First-principles data

Task: estimate the MACE-MPA-0 (machine-learned potential) result for the (11-20) surface of Ta2Mo (P-3m1) (9.1 Å film).
Answer: specific surface energy 2.55 J/m2

Q: What does r2SCAN give for Pt₇Zn₂ (P3̄1m)?
A: The incompressibility is 240 GPa.

Q: What does r2SCAN give for the v_Sr⁰ defect in Sr₂CoCuP₂ (P6̄m2) (24-atom cell, from the pure elements) (remark: doubtful)?
A: The E_f is 2.44 eV.

Q: What does PET-MAD-S 1.6 (machine-learned potential) give for Ta₄GaSe₄S₄ (F4̄3m)?
A: The incompressibility is 67 GPa.